Simulation summary

r2SCAN+D4 gives rock salt CsH an aggregate shear modulus of 6.91 GPa, an orientation-averaged Young's modulus of 16.9 GPa, an aggregate Poisson's ratio of 0.221, a stiffness matrix element C11 of 26.9 GPa, a stiffness matrix element C12 of 1.6 GPa and a stiffness matrix element C13 of 1.6 GPa.